DFT results

[TPSS] AlB2-type NbB2 in P6/mmm, under +1.2% of biaxial strain in the (0001) plane: density of states N(E) averaged over approximately E_F ± 0.4 eV = 0.314 states/eV per atom
[PBEsol] Hf2CN in R-3m, Sn substituting for Hf, 12.5% Sn: density of states N(E) averaged over approximately E_F ± 0.4 eV = 0.278 states/eV per atom
[PBEsol] TiAg3 in Pm-3m (remark: doubtful): density of states N(E) averaged over approximately E_F ± 0.4 eV = 1.151 states/eV per atom
[PBE] Sn3Ag4In5 in Cm: density of states N(E) averaged over approximately E_F ± 0.4 eV = 0.393 states/eV per atom
[PBE+D3(BJ)] SnPtSe4 in P-3m1, phosphorus atom occupying a selenium lattice site (next to 3 Pt), 1 in 16: density of states N(E) averaged over approximately E_F ± 0.4 eV = 0.254 states/eV per atom
[TPSS] Sr2RuFeO6 in Fm-3m, nitrogen atom occupying an oxygen lattice site, 16.7% N (remark: not the ground state): density of states N(E) averaged over approximately E_F ± 0.4 eV = 0.408 states/eV per atom, spin polarisation in the vicinity of the Fermi level = -21.78 %, net μ_spin per cell = 3.138 μB, maximum site-projected spin moment = 2.603 μB
[SCAN] CaPdPb in P-62m: density of states N(E) averaged over approximately E_F ± 0.4 eV = 0.422 states/eV per atom
[r2SCAN] TiMo3N4 in P-6m2, bismuth atom occupying a molybdenum lattice site (site 2 of 2), 1 in 12: density of states N(E) averaged over approximately E_F ± 0.4 eV = 0.402 states/eV per atom
[PBE] Ta3Ga2 in P4/mbm, aluminum atom occupying a gallium lattice site, 1 in 12: density of states N(E) averaged over approximately E_F ± 0.4 eV = 0.356 states/eV per atom
[PBE+D3(BJ)] Nb2W2S7Se in Pm, neutral sulfur vacancy defect (site 2 of 7), 24-atom cell: density of states N(E) averaged over approximately E_F ± 0.4 eV = 0.426 states/eV per atom
[LDA] rock-salt TiN in Fm-3m, Se substituting for N, 1 in 16: density of states N(E) averaged over approximately E_F ± 0.4 eV = 0.433 states/eV per atom
[r2SCAN] C3Si5 in Amm2: density of states N(E) averaged over approximately E_F ± 0.4 eV = 0.091 states/eV per atom